First-principles data

## bare anatase TiO2(101), F atom (in ClF2; bonded to Cl; F-Cl 1.64 Å) of reacted ClF3 (split into ClF2 (on O) and F (on Ti)), coverage 0.86 per nm²
r²SCAN ΔSCF on r²SCAN+rVV10 geometries results
remark: not checked against measurements; other products may be lower
initial-state contribution to the F 1s core-level shift relative to F bonded to Cl in gaseous ClF₃, a mean over 3 such atoms: 1.03 eV

## unfunctionalized (0001) face of hexagonal La₂O₃, F atom (bonded to 3 La of the surface) of reacted F2 (split into 2 × F (on La)), at a coverage of 0.83/nm²
r²SCAN ΔSCF on r²SCAN+rVV10 geometries results
remark: not checked against measurements; other products may be lower
F 1s BE shift due to initial-state effects (reference: F attached to one F in an isolated F₂ molecule): -5.54 eV